transition-state theory on HSE06-D3(BJ)//r²SCAN+rVV10 run on a-SiO2 (4.1 OH/nm²), reaction O-H* + WCl5 → O-WCl4* + HCl at a full inhibitor layer of bis(dimethylamino)dimethylsilane (bound by SiMe2(NMe2)2 + H* → SiC4H12N* + C2H7N; 2.1 per nm²), less one molecule per cell,, 1.45 nm² supercell, gas pressure 10 Pa (remark: not checked against measurements; one patch of a glass that a learned potential made; the reference layer relaxed to a lower form; the slab has a lower form; with estimated vibrations) finished: log10 of the site-normalised net rate (s⁻¹) at 250 °C, parallel reactions not considered = -0.7, log10 of the site-normalised net rate (s⁻¹) at 400 °C, parallel reactions not considered = -0.7, log10 of the site-normalised net rate (s⁻¹) at 550 °C, parallel reactions not considered = -0.7
transition-state theory on optB88-vdW//r²SCAN+rVV10 run on amorphous Si3N4 with 4.3×10¹⁴ cm⁻² NH2 and 4.3×10¹⁴ cm⁻² NH, reaction C2H5S2* → C2H4S + S* + H* at a full inhibitor layer of 1,2-ethanedithiol (bound by ethanedithiol + NH2* → C2H5S2* + NH3; 3.4 per nm²), 1.16 nm² supercell (remark: r2SCAN+rVV10 missed its lab check on layers' densities and losses; its edge-sharing tetrahedra may be unusually reactive; one patch of a glass that a learned potential made; other bonds change too; the reference surface relaxed to a lower form; the slab has a lower form) finished: log10 of the site-normalised net rate (s⁻¹) at 150 °C, parallel reactions not considered = -12.3, log10 of the site-normalised net rate (s⁻¹) at 250 °C, parallel reactions not considered = -7.6, log10 of the site-normalised net rate (s⁻¹) at 350 °C, parallel reactions not considered = -4.4, log10 of the site-normalised net rate (s⁻¹) at 450 °C, parallel reactions not considered = -2.1